Within DFT-r2SCAN, RhScAs (space group P31m, no. 157) is found to have an average DOS within approximately ±0.4 eV of the Fermi level of 0.616 states/eV per atom.

Within DFT-HSE06, a neutral C vacancy (next to 3 Hf and 3 Sc) in Sn₂HfSc₃C₂ (space group P3m1, no. 156) (simulation box of 32 atoms) is found to have an average DOS within approximately ±0.4 eV of the Fermi level of 0.326 states/eV per atom.

Ba3ScO (space group Pm-3m) was studied in DFT-r2SCAN, where its average DOS within approximately ±0.4 eV of the Fermi level equals 1.454 states/eV per atom, its modulus of rigidity (Hill average) equals 11.92 GPa, its Hill Young's modulus E_H equals 31.22 GPa, its elastic constant C11 equals 34.12 GPa, its elastic constant C12 equals 24.02 GPa and its elastic constant C44 equals 20.91 GPa.

A Sn-on-Pt substitution in PtTe (space group R3̄m, no. 166) (doped with 7.14% tin) was studied in DFT-r2SCAN, where its average DOS within approximately ±0.4 eV of the Fermi level equals 0.443 states/eV per atom.

MgSc3Pd12 (space group P4/mmm) was studied in r2SCAN+D3(BJ), where its average DOS within approximately ±0.4 eV of the Fermi level equals 0.705 states/eV per atom.

A Sn-on-In substitution (site 1 of 3) in In₃Sr₅ (space group Fmmm, no. 69) (1/12 substitution) was studied in DFT-HSE06, where its average DOS within approximately ±0.4 eV of the Fermi level equals 0.751 states/eV per atom.

Pd₅CrP (space group P4/mmm, no. 123) was studied in BLYP, where its average DOS within approximately ±0.4 eV of the Fermi level equals 0.691 states/eV per atom, its spin polarisation near the Fermi level equals 70.18 % and its largest local spin magnetic moment μ_spin equals 3.162 μ_B.

Neutral Sc on the Y site in ScYTe (space group P4/nmm, no. 129) (simulation box of 24 atoms) was studied in DFT-PBEsol, where its average DOS within approximately ±0.4 eV of the Fermi level equals 0.852 states/eV per atom.

Neutral Pd on the Ni site (next to 12 Ni) in Ni₇Pd (space group Fm3̄m, no. 225) (simulation box of 32 atoms) was studied in DFT-r2SCAN, where its average DOS within approximately ±0.4 eV of the Fermi level equals 1.165 states/eV per atom, its spin polarisation near the Fermi level equals -75.05 %, its total spin magnetic moment of the cell equals 22.86 μ_B and its largest local spin magnetic moment μ_spin equals 0.851 μ_B.

Al₃Cu₂Sr (space group P6/mmm, no. 191) was studied in vdW-DF3-opt1 (remark: doubtful), where its average DOS within approximately ±0.4 eV of the Fermi level equals 0.338 states/eV per atom.

Within SCAN, Hf₃C (space group P6₃22, no. 182) is found to have an average DOS within approximately ±0.4 eV of the Fermi level of 0.813 states/eV per atom.

Within DFT-PBEsol, Au substituting for Cu (site 3 of 4) in Pt3Cu4Al (space group R3m) (25% Au) is found to have an average DOS within approximately ±0.4 eV of the Fermi level of 0.605 states/eV per atom.

A La-on-Sr substitution in Pd₃MgSr₂Ge₄ (space group C222, no. 21) (1/6 substitution) was studied in DFT-HSE06, where its average DOS within approximately ±0.4 eV of the Fermi level equals 0.391 states/eV per atom.

Within DFT-PBEsol, orthorhombic Cu₂GeSe₃ (remark: doubtful: it relaxed to a cell whose proportions differ from the given one's by over 8%) is found to have an average DOS within approximately ±0.4 eV of the Fermi level of 0.199 states/eV per atom.

Within DFT-HSE06, a Mn-on-Mg substitution (site 1 of 2) in Sc₄Mg₃Se₈ (space group C2/m, no. 12) (1/6 substitution) is found to have an average DOS within approximately ±0.4 eV of the Fermi level of 0.245 states/eV per atom, a spin polarisation near the Fermi level of -0.81 %, a total spin magnetic moment of the cell of 4.814 μ_B and a largest local spin magnetic moment μ_spin of 4.510 μ_B.

A neutral C vacancy (next to 2 Mo, 1 Nb and 3 Ti) in Mo₃NbTi₄C₄ (space group R3m, no. 160) (simulation box of 24 atoms) was studied in DFT-HSE06, where its average DOS within approximately ±0.4 eV of the Fermi level equals 0.528 states/eV per atom.